| Compound | Symmetry | Case | Functional | Remark | Result |
|---|---|---|---|---|---|
| alpha-Al2O3 | R-3c | Ga on Al's site next to Ga on Al's site, charge -1, spin 1/2, about C1 symmetry, nucleus: O with 2 Al at 1.79 to 1.86 Å and 2 Ga at 1.99 to 2.00 Å, 2.0 Å from the atom with the most spin | DD-PBE0 on HSE06 geometries | this charge is never the stable one; the sign means little, as η is near 1 | quadrupole coupling eQVzz/h of ¹⁷O -1.99 MHz |
| m-HfO2 | - | In–Zr defect pair (In(Hf)–Zr(Hf)), charge +1, spin 1, about C1 symmetry, nucleus: O with 3 Hf at 2.10 to 2.15 Å and 1 O at 2.32 Å, 5.05 Å from the atom with the most spin | r²SCAN on HSE06 geometries | - | quadrupole coupling eQVzz/h of ¹⁷O -5.00 MHz; net spin on the atom (in its Voronoi cell) 0.325 electrons |